formula, space group, case, theory, result
TiTa2Mo, F-43m, -, DFT-r2SCAN, mass per unit volume 12.39 g/cm³; formation energy ΔE_cp relative to the most competing phases 127 meV/atom; cohesive energy (E_coh) 6.51 eV per atom; density of states at the Fermi energy 1.48 per eV per atom
EuGe2-type CaSi2, -, -, r2SCAN+rVV10, shear modulus 39 GPa; Young's modulus 99 GPa
TaCaO2N, "Pmc21, no. 26", -, a search for surface states (r2SCAN), computed band gap narrowing due to unoccupied surface states 0.00 eV; computed in-gap extent of occupied surface states above the bulk VBM 0.00 eV; computed portion of the bandgap spanned by surface states 0.00 eV
Al2Lu6C, "Fm-3m, no. 225", -, r2SCAN+rVV10, heat of formation -0.40 eV per atom
(111)-oriented Ga2Cu3Pd3 surface, "Pmmm, no. 47", -, DFT-r2SCAN, electron work function 4.54 eV
(301)-oriented Au2LiSi surface, "Pnma, no. 62", -, DFT-r2SCAN, surface energy σ 0.71 J/m²
Pt3SnBi2, Cmcm, (100) surface, r2SCAN+rVV10, surface energy σ 0.78 J/m²
ordered In0.5Al0.5N, "Pmc21, no. 26", -, r2SCAN+rVV10, cell volume per atom 12.7 Å3/atom